Simulation summary

Formula; System; Method; Remark; Result
Si(100)-(2×1):Cl with one Cl per dimer atom; "etch step (*Si)2CCl2 + HCl(g) → (*Si)CHCl2 + *SiCl (HCl breaking the C-Si back bond; once the site has reacted with 1 Cl2; C in place of the reacting Si atom), 1.18 nm² surface cell"; transition-state theory on RPBE//r2SCAN+rVV10; "r2SCAN+rVV10 missed its lab check on barriers; a lower path may exist; includes the strain of a crowded layer"; "log10 of the forward rate per vacant site (s⁻¹) from the gas at a reactant partial pressure of 1 Torr and 25 °C -43.9; log10 of the forward rate per vacant site (s⁻¹) from the gas at a reactant partial pressure of 1 Torr and 250 °C -23.7; log10 of the forward rate per vacant site (s⁻¹) from the gas at a reactant partial pressure of 1 Torr and 600 °C -12.9"
amorphous SiO2 surface with an OH density of 4.1 nm⁻²; etch step (*O)3Si(OH) + HI(g) → (*O)3SiI + H2O(g) (HI replacing OH), site with one Si atom initially bonded to four O atoms (1.59, 1.61, 1.64, 1.65 Å), 1.45 nm² surface cell; transition-state theory on HSE06-D3(BJ)//r2SCAN+rVV10; "r2SCAN+rVV10 missed its lab check on barriers; a lower path may exist; one patch of a glass that a learned potential made; one site of one small amorphous model; the surface is metastable, as it has a lower form"; "base-10 logarithm of the forward rate per unoccupied site in s⁻¹, from the gas at 1 Torr, 25 °C -19.3; base-10 logarithm of the forward rate per unoccupied site in s⁻¹, from the gas at 1 Torr, 250 °C -9.9; base-10 logarithm of the forward rate per unoccupied site in s⁻¹, from the gas at 1 Torr, 600 °C -4.8; log10(k/s⁻¹) from the adsorbed state at 25 °C -15.6; log10(k/s⁻¹) from the adsorbed state at 250 °C -3.4; log10(k/s⁻¹) from the adsorbed state at 600 °C 3.2"
Si0.5Ge0.5(100)-(2×1), with one F on each dimer atom; "etch step F2(g) → F (on a further Si) + F (on its neighbour Ge and a further Si), with the surface's Ge-Si parted (the first reaction of F2 near the Ge-Ge back bond of (*Ge)2GeF2; once the site has reacted with 1 F2), 1.22 nm² surface cell"; transition-state theory on r2SCAN+rVV10; "this method missed its lab check on barriers; another bond may react more easily; one random arrangement of the alloy; the saddle may be that of another motion"; "base-10 logarithm of the forward rate per unoccupied site in s⁻¹, from the gas at 1 Torr, 250 °C 4.8; base-10 logarithm of the forward rate per unoccupied site in s⁻¹, from the gas at 1 Torr, 600 °C 4.4"